Computed values

When SnHfCl₆ in P3̄1c, no. 163 is calculated with r²SCAN+rVV10, the mean atomic volume is 27.1 Å³/atom.
We ran DD-RSH-CAM with spin-orbit coupling on SnSrRb₂Te₄ in I4̄2m, no. 121 and found that its calculated difference between the lowest direct and fundamental band gaps (E_dir − Eg) in DD-RSH-CAM is 0.14 eV.
When CuMnO₅P in C2/c, no. 15 is calculated with DFT (r2SCAN), the theoretical density is 4.38 g/cc and the cohesive energy Ec is 4.99 eV per atom.
We ran DFT (r2SCAN) on VWOs in Pnma and found that its theoretical density is 16.29 g/cc, its cohesive energy Ec is 7.01 eV per atom and its total density of states (TDOS) at EF is 0.776 per eV per atom.
When CeCo2Zn in Fm-3m is calculated with DFT-PBE, the theoretical density is 8.73 g/cc, the E_compound − E_competing phases is 149 meV/atom, the cohesive energy Ec is 3.96 eV per atom and the total density of states (TDOS) at EF is 0.88 per eV per atom.
When Be3N2 in P63/mmc is calculated with diffusion Monte Carlo on cohesion (with LDA's fixed nodes), the diffusion Monte Carlo cohesive energy is 5.17 eV per atom.
When Mo₂Ta₃Zr₆C₉ in I4/mmm, no. 139 is calculated with DFT (r2SCAN), the mean atomic volume is 13.0 Å³/atom.
We ran DFT (r2SCAN) on K3FeS3 in C2/m and found that its mean atomic volume is 28.2 Å³/atom.
When CuLuPbSe₃ in Cmcm, no. 63 is calculated with hybrid DFT (HSE06), the formation energy from the elements is -1.13 eV per atom.
We ran DFT (r2SCAN) on Hf2Ni2Sn in P3m1 and found that its formation energy from the elements is -0.36 eV per atom.
When MnMoN2 in Pbcm is calculated with DFT (r2SCAN), the theoretical density is 7.39 g/cc and the cohesive energy Ec is 5.24 eV per atom.
When AuCsS₂ in P4/mbm, no. 127 is calculated with hybrid DFT (HSE06), the calculated minimum direct energy gap is 2.48 eV.